Simulation summary

| formula | space group | functional | conduction-band effective mass [m₀] |
|---|---|---|---|
| Na3Ag2AuCl6 (sodium silver gold chloride) | #12 | PBEsol | 0.55 |
| RbMg4P2Bi | #166 | PBEsol | 0.11 |
| SrCa2Se3 (strontium calcium selenide) | #164 | LDA | 0.36 |
| Na3ScO3 (sodium scandium oxide) | #221 | OFR2 | 0.40 |
| CdAl4P4S | #160 | BEEF-vdW | 0.38 |
| TlRbHgTe (thallium rubidium mercury telluride) | #216 | r2SCAN | 0.47 |
| FrK2F3 (francium potassium fluoride) | #164 | PBEsol+SOC | 0.41 |
| LiCu3SSe | P3m1 | PBEsol | 0.21 |
| Cd2SnGeBr8 | #2 | r²SCAN+rVV10 | 0.51 |
| Ag2TeI6 | #148 | r²SCAN+D3(BJ) | 1.53 |
| MgCd2WO6 (magnesium cadmium tungsten oxide) | #146 | HSE06 | 0.88 |
| RbICl2 | R-3m | HSE03 | 0.88 |